HSE06 gives Zn migration by the interstitial mechanism in BN [F-43m] (zinc-blende, charge 0) (remark: At the highest saddle the closed shell isn't the lowest electronic state) a migration barrier (in all three dimensions) of 4.50 eV.

r2SCAN with HSE06 band edges gives interstitial Cu in YCuSe2 [P2/m] (in the growth that favours it most) a formation energy with Fermi level in mid gap of 0.50 eV.